When hexagonal Ta2RuCo3 (P6_3/mmc) is calculated with r2SCAN meta-GGA, the density of states within about 0.4 eV of the Fermi level is 1.106 states/eV per atom, the spin polarisation near the Fermi level is -13.39 % and the largest spin moment on one atom is 1.485 μB.